Simulation summary

r2SCAN+rVV10//rev-vdW-DF2 run on the reaction NH3* + F* → NH2* + HF* on Mo(321) (remark: the same calculation in rev-vdW-DF2 missed its lab check) finished: barrier height from the separately adsorbed reactants = 1.20 eV
rev-vdW-DF2 run on reaction Ru(EtCp)2* + H* → Ru(EtCp)* + EtCpH* on Ru(0001) precovered with 10.1 H per nm², 1.59 nm² cell, EtCpH: 1-ethylcyclopentadiene (remark: this method missed its lab check on clean surfaces' barriers; the search may have missed a lower arrangement of the layer; the path may rise further; only an estimate, as no saddle converged) finished: barrier height from the separately adsorbed reactants = 1.09 eV